DFT results

r²SCAN gives BaMnO<sub>6</sub>Pt (P312, trigonal) a sizes of spin moments (with spin-orbit coupling, Mn) of 2.26 μB and a sizes of spin moments (with spin-orbit coupling, Pt) of 0.45 μB.
r²SCAN+rVV10 gives H<sub>2</sub>O<sub>6</sub>P<sub>2</sub>Zr (P-3, trigonal) a shear modulus of 25.5 GPa, a Young's modulus of 58.9 GPa, a Poisson ratio of 0.15, a density of 3.08 g/cm³, a hydrostatic bulk modulus of 22.3 GPa and a universal anisotropy index of 6.5.
r²SCAN+rVV10 shifted to the HSE06 gap gives cubic Na<sub>3</sub>Sb a refractive index at long wavelengths of 2.92, an electronic permittivity of 8.53, a refractive index at 589 nm of 3.79, an onset of direct absorption at 1 per μm of 1.20 eV, a calculated onset above band gap of 0.05 eV and an onset of direct absorption at 10 per μm of 2.17 eV.
r²SCAN gives IrLa<sub>2</sub>Rh<sub>3</sub>Si<sub>4</sub> (P-4m2, tetragonal) a mean interband ε2 from 800 to 2500 nm of 26.